When Li5PO5 [C2/m] is calculated with LDA, the mean electron effective mass is 0.77 electron masses. We ran WC on Y2Au2In [P4/mbm] and found that its density of states within about 0.2 eV of the Fermi level is 0.684 states/eV per atom. When Ga$_{3}$Al$_{5}$PAs$_{7}$ [Pm, no. 6] is calculated with PBEsol, the volume is 23 Å³ per atom. When Be2HgZn2Se5 [R3m] (+1.5% uniaxial strain along [11-20]) is calculated with r2SCAN, the mean transverse strain is -0.424 %. When Sc$_{2}$LiGa$_{2}$ [P4/mbm, no. 127] is calculated with HISS, the calculated band gap is 0.0 eV. When La$_{2}$S$_{2}$HF [Pmma, no. 51] is calculated with HSE06, the density is 5.332 g/cm³ and the mean distance to the nearest neighbour is 2.593 Å. We ran PET-OMAD-S (machine-learned potential) on YSc$_{2}$Ga$_{2}$N$_{5}$ [R3m, no. 160] and found that its shear modulus (Hill average) is 79.48 GPa, its Young's modulus (Hill average) is 209.8 GPa, its elastic constant C11 is 362.0 GPa, its elastic constant C12 is 135.2 GPa, its elastic constant C13 is 93.89 GPa and its elastic constant C33 is 377.5 GPa. We ran GW (G₀W₀@PBE) on GaAl$_{5}$As$_{6}$ [Pmm2, no. 25] (+2.4% (001) biaxial strain) and found that its calculated band gap is 1.6 eV. We ran r2SCAN on NbW$_{2}$Mo$_{3}$Co$_{7}$ [R3m, no. 160] (-2.4% (0001) biaxial strain) and found that its density of states within about 0.4 eV of the Fermi level is 1.088 states/eV per atom, its spin polarisation near the Fermi level is -23.57 %, its largest spin moment on one atom is 1.689 μB, its energy relative to the unstrained cell is 22.97 meV/atom and its mean in-plane stress, positive in tension is -11.62 GPa. We ran LDA on ZrMnGe [I4/mmm, no. 139] (ε_[001] = +0.75%, uniaxial) (remark: doubtful) and found that its volume is 15 Å³ per atom. When YTaN$_{2}$O [Pmc2$_{1}$, no. 26] (pressurized to 10 GPa) is calculated with r2SCAN, the mean electron effective mass is 1.14 electron masses. We ran r2SCAN on AgZn5 [Cmmm] and found that its lattice constant a is 3.870 Å, its lattice constant b is 11.83 Å, its lattice constant c is 3.840 Å, its density is 8.216 g/cm³, its mean distance to the nearest neighbour is 2.699 Å and its shortest distance from Zn to its first shell of neighbours is 2.684 Å. We ran vdW-DF-cx on Co$_{3}$Ru$_{2}$ [P4/mmm, no. 123] and found that its density of states within about 0.2 eV of the Fermi level is 1.505 states/eV per atom, its spin polarisation near the Fermi level is -3.46 % and its largest spin moment on one atom is 1.639 μB. We ran PET-OMat-S (machine-learned potential) on Hf$_{3}$Sn [P6$_{3}$/mmc, no. 194] and found that its formation energy is -0.2 eV per atom. We ran r2SCAN on CoNiGeSi$_{3}$ [R3m, no. 160] and found that its formation energy is -0.3 eV per atom. We ran LDA on CaMnCl6 [R-3] and found that its formation energy is -1.7 eV per atom. When AlB$_{2}$N$_{2}$Sb [P3m1, no. 156] is calculated with PET-MAD-S 1.6 (machine-learned potential), the elastic constant C11 is 150.5 GPa, the elastic constant C12 is 190.8 GPa, the elastic constant C13 is 87.86 GPa, the elastic constant C33 is 392.6 GPa and the elastic constant C44 is 93.40 GPa. When Sr$_{3}$Mg$_{3}$In$_{2}$Ga [P$\bar{6}$2m, no. 189] is calculated with PBEsol, the bulk modulus is 34 GPa. Experiment gives W (Im-3m) a bulk modulus of 323.2 GPa (298 K, isothermal). When W [Im$\bar{3}$m, no. 229] is calculated with PBEsol, the bulk modulus is 323 GPa. We ran MACE-MPA-0 (machine-learned potential) on FePtO$_{3}$ [R$\bar{3}$, no. 148] (remark: not the ground state) and found that its shear modulus (Hill average) is 45.19 GPa, its Young's modulus (Hill average) is 124.5 GPa, its Poisson's ratio (Hill average) is 0.377, its longitudinal speed of sound in a polycrystal is 5.166 km/s, its transverse speed of sound in a polycrystal is 2.296 km/s and its elastic Debye temperature is 340.9 K. When GaB$_{3}$NPAs$_{2}$ [Cm, no. 8] is calculated with LDA (remark: doubtful: it includes the strain energy of another functional's geometry), the formation energy is -0.1 eV per atom. When SrCaNI [P$\bar{6}$m2, no. 187] is calculated with PET-OMat-S (machine-learned potential), the elastic Debye temperature is 278.5 K. We ran HSE06 on CsLiZrF$_{6}$ [P312, no. 149] and found that its volume is 19 Å³ per atom. We ran r2SCAN on YLa$_{2}$O$_{4}$Cl [P4/mmm, no. 123] and found that its formation energy is -3.6 eV per atom.